With PBEsol on HSE06 geometries, we obtain for H in an interstitial position paired with Hf-site La in ordered Hf$_{0.5}$Zr$_{0.5}$O$_{2}$ [#7] (polar orthorhombic phase, Hf and Zr in alternate (001) planes, charge -1, spin 1/2, about C1 symmetry, nucleus: O with 1 Hf at 2.10 Å, 2 Zr at 2.12 to 2.20 Å and 1 La at 2.50 Å, 2.2 Å from the atom with the most spin) (remark: this charge is never the stable one) a ¹⁷O isotropic hyperfine coupling constant of -3.58 MHz, a ¹⁷O anisotropic HFCC A$_{aniso}$ (A∥ = A$_{iso}$ + 2A_aniso) of -4.73 MHz, an electric quadrupole interaction constant eQV_zz/h of O-17 of 1.67 MHz and an atomic spin population (Voronoi partitioning) of 0.052 electrons. With DFT-HSE06, we obtain for Al on Hf's site next to N on O's site in HfO2 [Pca21] (charge +3, spin 1/2, on the O site with 3 Hf at a mean 2.10 Å, about C1 symmetry, nucleus: O with 1 N at 1.35 Å and 2 Hf at 2.21 to 2.29 Å, 1.35 Å from the atom with the most spin) (remark: the electron may be partly the host's own) a ¹⁷O isotropic hyperfine coupling constant of -12.5 MHz, a ¹⁷O anisotropic HFCC A$_{aniso}$ (A∥ = A$_{iso}$ + 2A_aniso) of -22.0 MHz, an electric quadrupole interaction constant eQV_zz/h of O-17 of -13.1 MHz, an asymmetry parameter η of 0.54, an atomic spin population (Voronoi partitioning) of 0.117 electrons and an atomic s spin population ρ$_{s}$ (PAW sphere) of 0.002 electrons.